According to r²SCAN, a nanosheet of SnPtS<sub>4</sub> (C2/m) (2 layers) has a mean electron mass of 0.50 electron masses.

According to PW91, Na<sub>2</sub>Zn<sub>2</sub>SiSe (P4mm) has a mean electron mass of 0.15 electron masses.